Computed values

1. VTiO4 (I41md): GAM (remark: doubtful: it includes the strain energy of another functional's geometry) mixing energy relative to VO2 and TiO2 in the Pnnm structure 13.64 meV/atom